Crystal; Symmetry; Case; Functional; Remark; Result
skutterudite BaPt4Ge12; -; crystal structure from r2SCAN; PBEsol + Boltzmann transport with a constant mean free path; the same calculation in r2SCAN missed its lab check; "apparent carrier density from the size of the mean Hall coefficient at 295 K 1.25 ×10²² cm⁻³; Hall mobility at 295 K per nm of mean free path 2.58 cm²/(V s)"
TiN(111) with a full layer of O in place of the next N layer, with adsorbed NO; -; undissociated, 1.08 molecules/nm²; rev-vdW-DF2; "an idealized termination; a bond of the surface opens"; shortest bond from adsorbate N to surface Ti 1.88 Å
(111) surface of cubic bixbyite In2O3, initially clean, following adsorption of 10.1 HCl nm⁻²; -; reaction HCl(g) → HCl(surface, split or whole), surface unit cell of 1.78 nm²; r2SCAN+rVV10; "not checked against measurements; a rebuilt layer, which a real surface needn't reach"; "mean reaction energy (from zero up to this coverage) -1.37 eV; mean reaction energy (from 6.8 per nm² up to this coverage) -0.85 eV"
*CH2CH2CCCHCHC → *CHCH2CCCHCHC + *H over Ir(211); -; -; harmonic transition-state theory on optB88-vdW//rev-vdW-DF2; the same calculation in rev-vdW-DF2 missed its lab check on barriers; "log10 of the forward rate constant in s⁻¹ (200 °C) 9.6; log10 of the forward rate constant in s⁻¹ (300 °C) 10.2; log10 of the forward rate constant in s⁻¹ (400 °C) 10.7; log10 of the backward rate constant in s⁻¹ (300 °C, per site at unit coverages) 7.2"
4H-SiC; #186; pair made of a substitutional P impurity at the Si site and a Si vacancy, 4H polytype, charge 0, spin 3/2, on the hexagonal site of Si and the quasi-cubic site of Si, about Cs symmetry, nucleus: P with 4 C at 1.75 to 1.84 Å, part of the defect, 4.91 Å from the atom with the most spin; HSE06; the isotropic part lacks core polarization; "isotropic ³¹P hyperfine coupling a -14.4 MHz; axial ³¹P hyperfine coupling b (A∥ = a + 2b) -0.39 MHz"
gaseous ZrCl3(OEt)⁺; -; doublet, cation of: trichloro(ethoxo)zirconium; ωB97X-D3(BJ); -; "Hirshfeld charge on the Zr atom 0.79 e; Hirshfeld charge on each Cl atom -0.08 e; Hirshfeld charge on the ethoxo ligand 0.44 e; Hirshfeld spin population on the Zr atom 0.01; Hirshfeld spin population on each Cl atom 0.00; Hirshfeld spin population on the ethoxo ligand 0.95"
Gd-doped wurtzite AlN with Gd on 8.33% of cation sites; -; (0001) epitaxial film, biaxial strain of +3%, alloy modelled by one Al44Gd4N48 SQS, spatially uniform P reversal passing through hexagonal BN-like layers; HSE06 on r2SCAN+rVV10 geometries; not checked against measurements; switching barrier 225.2 meV per formula unit
gas-phase reaction WF6 + HOSiH2OSiH2OH → W(OSiH2OSiH2OH)F5 + HF; -; "second reactant: a molecular model of a pair of neighbouring silanols; surface modeled: silica"; ωB97X-D3(BJ); -; "W-O distance (new bond in the first product) 1.82 Å; W-O Mayer bond order (new bond in the first product) 1.29; Hirshfeld charge on the W in the first product 0.97 e; H-F distance (new bond in the second product) 0.93 Å; H-F Mayer bond order (new bond in the second product) 0.97"
splitting of surface-bound Si2Cl6 into adsorbed SiCl2SiCl3 and one chlorine adatom on the silicon-terminated (111) face of CoSi2 precovered with 2.7 cobalt atoms per square nanometer; -; 1.12 nm² surface supercell; rev-vdW-DF2; "DFT didn't follow the whole path; the saddle is mainly another motion than the bond's breaking"; "Si-Cl distance in the transition state (breaking bond) 2.10 Å; magnitude of the transition state's imaginary frequency (rigid slab) 59 cm-1; net Bader charge on the adsorbate in the transition state -0.17 e; zero-point correction to the forward barrier -0.01 eV"
Zn/Hf co-doped rocksalt AlN with 25% Zn and 25% Hf on the cation sites; -; relaxed lattice parameters and positions (zero stress), one Al24Zn12Hf12N48 SQS, no configurational averaging; r2SCAN+rVV10; -; "effective coordination number of Al 5.6; mean bond length of Al 2.060 Å; effective coordination number of Hf 5.8; mean bond length of Hf 2.159 Å; effective coordination number of Zn 5.6; mean bond length of Zn 2.185 Å"
an O vacancy near the interface of amorphous ZrO2 on amorphous Al2O3; -; 0.1 Å into the amorphous Al2O3 from interface 1, total charge +1, reaction: H in the O vacancy → the vacancy + H on a nearby anion; HSE06; "one path at one site in one model; an end point may not be fully relaxed; the reactants have a lower arrangement; not checked against measurements"; "forward barrier 2.02 eV; reaction energy (final less initial state) 1.36 eV"
HF on the monoclinic HfO2(-111) facet, hydroxylated with 2.3 terminal and 2.3 bridging OH per nm² and carrying 2.3 H2O per nm²; -; undissociated, 0.76 molecules/nm²; ωB97M-V//r2SCAN+rVV10; "not checked against measurements; at best metastable, as a reacted form is lower in r2SCAN+rVV10"; adsorption energy (negative if bound) -0.71 eV